r2SCAN+rVV10 gives C glass (ρ = 2.8 g/cm³) (remark: a learned potential made the glass) a scalar pressure P of 3.1 GPa.

r2SCAN+rVV10 gives Si0.3N0.17O0.1H0.43 glass (ρ = 2.040 g/cm³) (remark: a learned potential made the glass) a scalar pressure P of 2.7 GPa.

r2SCAN+rVV10 predicts that Si glass (ρ = 2.285 g/cm³) (remark: a learned potential made the glass) has a scalar pressure P of -0.1 GPa.

r2SCAN+rVV10 gives amorphous Si35N33H21C11 at 2.658 g/cm³ (remark: a learned potential made the glass) a scalar pressure P of -1.6 GPa.